1. Ba3ZnNb2O9 in P-3m1, no. 164: r²SCAN frequency of the most intense IR-active phonon 133 cm-1, intensity of the strongest IR band 5657 km/mol, total integrated IR intensity 19267 km/mol, max. polar LO freq. 787 cm-1
2. MgHg2Se3 in Imm2: r2SCAN+rVV10 and r2SCAN frequency of the most intense IR-active phonon 280 cm-1, intensity of the strongest IR band 251 km/mol, total integrated IR intensity 1377 km/mol, max. polar LO freq. 300 cm-1
3. Mn2VO3(PO4) in Cm, no. 8: r2SCAN+U and HSE06 frequency of the most intense IR-active phonon 823 cm-1, intensity of the strongest IR band 1646 km/mol, total integrated IR intensity 10408 km/mol, max. polar LO freq. 1131 cm-1
4. Rb2S in Pnma: r2SCAN+rVV10 and r2SCAN frequency of the most intense IR-active phonon 153 cm-1, intensity of the strongest IR band 148 km/mol, total integrated IR intensity 490 km/mol, max. polar LO freq. 229 cm-1
5. DyBi2O4Br in P4/mmm, no. 123: r²SCAN frequency of the most intense IR-active phonon 269 cm-1, intensity of the strongest IR band 4480 km/mol, total integrated IR intensity 6979 km/mol, max. polar LO freq. 539 cm-1
6. Ba3Sr3Bi2N2 in P63/mmc, no. 194: r2SCAN+rVV10 and r2SCAN frequency of the most intense IR-active phonon 287 cm-1, intensity of the strongest IR band 5581 km/mol, total integrated IR intensity 9817 km/mol, max. polar LO freq. 364 cm-1
7. BaCdP2O7 in P-1, no. 2: r²SCAN frequency of the most intense IR-active phonon 1057 cm-1, intensity of the strongest IR band 1265 km/mol, total integrated IR intensity 6934 km/mol, max. polar LO freq. 1226 cm-1
8. C5H11CoNO7S in P21, no. 4: r2SCAN+rVV10 and HSE06 frequency of the most intense IR-active phonon 3174 cm-1, intensity of the strongest IR band 3031 km/mol, total integrated IR intensity 16866 km/mol, max. polar LO freq. 3646 cm-1
9. BaFe2OS2 in Pmmn: r2SCAN and HSE06 frequency of the most intense IR-active phonon 590 cm-1, intensity of the strongest IR band 1400 km/mol, total integrated IR intensity 3292 km/mol, max. polar LO freq. 690 cm-1
10. Ba5P2OS in Cmc21, no. 36: r2SCAN+rVV10 and r2SCAN frequency of the most intense IR-active phonon 145 cm-1, intensity of the strongest IR band 883 km/mol, total integrated IR intensity 5294 km/mol, max. polar LO freq. 378 cm-1
11. Rb2SiP4O13 in P-1: r²SCAN frequency of the most intense IR-active phonon 916 cm-1, intensity of the strongest IR band 1741 km/mol, total integrated IR intensity 13393 km/mol, max. polar LO freq. 1339 cm-1
12. Li5NbO5 in C2/c, no. 15: r²SCAN frequency of the most intense IR-active phonon 661 cm-1, intensity of the strongest IR band 933 km/mol, total integrated IR intensity 7297 km/mol, max. polar LO freq. 845 cm-1
13. CaYO2(O2) in Cm, no. 8: r2SCAN and HSE06 frequency of the most intense IR-active phonon 407 cm-1, intensity of the strongest IR band 525 km/mol, total integrated IR intensity 2764 km/mol, max. polar LO freq. 1199 cm-1
14. CsW3Br3Cl4 in P-31c, no. 163: r2SCAN+U+rVV10 and r2SCAN+U frequency of the most intense IR-active phonon 170 cm-1, intensity of the strongest IR band 95.7 km/mol, total integrated IR intensity 548 km/mol, max. polar LO freq. 324 cm-1
15. RbBiS2 in R-3m, no. 166: r2SCAN+rVV10 and r2SCAN frequency of the most intense IR-active phonon 125 cm-1, intensity of the strongest IR band 1559 km/mol, total integrated IR intensity 2139 km/mol, max. polar LO freq. 269 cm-1
16. monoclinic SiP2O7: r²SCAN frequency of the most intense IR-active phonon 1022 cm-1, intensity of the strongest IR band 1273 km/mol, total integrated IR intensity 9576 km/mol, max. polar LO freq. 1318 cm-1
17. CaGa2P2 in P63/mmc, no. 194: r²SCAN frequency of the most intense IR-active phonon 302 cm-1, intensity of the strongest IR band 1646 km/mol, total integrated IR intensity 2635 km/mol, max. polar LO freq. 361 cm-1
18. SrCaZnSbAs in Cmc21, no. 36: r2SCAN+rVV10 and r2SCAN frequency of the most intense IR-active phonon 178 cm-1, intensity of the strongest IR band 401 km/mol, total integrated IR intensity 1269 km/mol, max. polar LO freq. 236 cm-1
19. Cd2BeO3 in Cmc21, no. 36: r²SCAN frequency of the most intense IR-active phonon 640 cm-1, intensity of the strongest IR band 911 km/mol, total integrated IR intensity 4067 km/mol, max. polar LO freq. 823 cm-1
20. Ca2Te2O7 in Cm, no. 8: r²SCAN frequency of the most intense IR-active phonon 708 cm-1, intensity of the strongest IR band 1115 km/mol, total integrated IR intensity 7616 km/mol, max. polar LO freq. 823 cm-1
21. CrSiF6·4H2O in P21/c: r2SCAN+U+rVV10 and HSE06 frequency of the most intense IR-active phonon 3507 cm-1, intensity of the strongest IR band 2191 km/mol, total integrated IR intensity 13229 km/mol, max. polar LO freq. 3636 cm-1
22. Sr(N3)2 in Fddd: r²SCAN frequency of the most intense IR-active phonon 2171 cm-1, intensity of the strongest IR band 2357 km/mol, total integrated IR intensity 4419 km/mol, max. polar LO freq. 2247 cm-1
23. Ag2RuF6 in C2/m, no. 12: r2SCAN and HSE06 frequency of the most intense IR-active phonon 560 cm-1, intensity of the strongest IR band 877 km/mol, total integrated IR intensity 2530 km/mol, max. polar LO freq. 655 cm-1
24. Rb2SrV4O12 in P4/nbm, no. 125: r²SCAN frequency of the most intense IR-active phonon 838 cm-1, intensity of the strongest IR band 8696 km/mol, total integrated IR intensity 14262 km/mol, max. polar LO freq. 1026 cm-1